With r²SCAN, we obtain for CaY4S7 (Cm) a square root of the per-axis mean-square displacement (MSD) of Ca at 298 K of 0.090 angstrom, a square root of the per-axis mean-square displacement (MSD) of Y at 298 K of 0.096 angstrom and a square root of the per-axis mean-square displacement (MSD) of S at 298 K of 0.105 angstrom.